Calculated properties

Compound & Space group & Method & Electron mean free path λ (300 K) [nm] \\
\hline
La4P3Se & Pm-3m & phonons alone in PBEsol, at 300 K & 12.1 \\